DFT results

[r²SCAN+rVV10] PmTaBr8 (space group P-1) (remark: 4f levels left out): calculated min. direct gap = 2.16 eV
[DFT-HSE06] MgZnMo2N4 (space group R3m): calculated min. direct gap = 1.32 eV